{"formula": "4H-carborundum", "case": "C–N defect pair (C_Si–N_C), ground-state structure at each charge state q", "xc": "r2SCAN meta-GGA", "remark": "not checked against measurements", "lowest principal value of the elastic dipole tensor for q = +1, E_F = E_VBM (positive = expansive) [eV]": -22.3, "median eigenvalue of P_ij for q = +1 and E_F = E_v (positive = lattice expansion) [eV]": -16.0, "largest elastic dipole eigenvalue at charge +1, Fermi energy at the valence-band maximum (positive if the lattice expands) [eV]": 2.5}